Calculated properties

crystal  space group  system  method  remark  result
Pd2Se3  -  neutral selenium on the palladium site in a sheet, 20 atoms per supercell  PBEsol  -  electron affinity 4.43 eV
AuPd  Pmma  (100) slab, film thickness 9.3 Å  r²SCAN+SOC  -  density of states within about 0.2 eV of the Fermi level 0.782 states/eV per atom
NbCrS5  P21/m  -  r²SCAN+rVV10  -  volume 18.7 Å³/atom
NaTlO  Pmmn  Mn substituting for Tl, 1 in 8  HSE06  doubtful: the moment doesn't fit the electron count, so bands are partly filled on this k-mesh  calculated widest gap near the Fermi level 0.296 eV; calculated gap between filled and empty levels 0.000 eV; net spin moment of the cell 4.75 μB; largest spin moment on one atom 4.390 μB
PtSrBaO3  C2/m  chlorine-for-oxygen substitution (site 2 of 3), substituted fraction x = 1/18  SevenNet-l3i5 (machine-learned potential)  -  substitution energy 1.28 eV
Rh4ZrSc5  P4/mmm  (110) slab, film thickness 6.8 Å  PBEsol  doubtful  density of states within about 0.2 eV of the Fermi level 0.821 states/eV per atom
Ni3Fe2Mn  Amm2  (010) slab, film thickness 5.2 Å  PBEsol  doubtful  spin polarisation near the Fermi level -43.83 %
Al2In3As2Sb3  Cm  -  TPSS  -  calculated gap between filled and empty levels 0.000 eV
CsMoO3  P21/m  (110) surface, 8.0 Å film  HSE06  -  ionization energy 4.48 eV
NbRu3Si2  P4/mmm  neutral Nb-on-Ru antisite (13-fold site), 24-atom cell  r²SCAN-L  -  density of states within about 0.4 eV of the Fermi level 0.500 states/eV per atom
Se3S  P1  -  HSE06+D3(BJ)  doubtful: it includes the strain energy of another functional's geometry  energy of mixing from Se and S in the C2221 structure 19.97 meV/atom
CrMgRbBr6  P312  -  r²SCAN+rVV10  doubtful  mean electron mass 6.70 m_e
MgNi2In  -  (10-10) film, about 11 Å thick (on the ordered crystal's own axes), with Ga for the outermost In  HSE06  -  calculated band gap 0.00 eV
Cu2ZnGeTe4  I-42m  Co substituting for Zn, 1 in 4  PBEsol  doubtful: the moment doesn't fit the electron count, so bands are partly filled on this k-mesh  net spin moment of the cell 1.769 μB; largest spin moment on one atom 1.120 μB
NiRuMo  -  (010) film, ≈8-Å-thick layer with the outermost Ni substituted by Co, indices in the ordered crystal's lattice basis  PBEsol  -  net moment 0.25 μB/atom
Y6PAs5  C2/m  barium-for-yttrium substitution (site 1 of 2), substituted fraction x = 1/18  HSE06  -  substitution energy 2.70 eV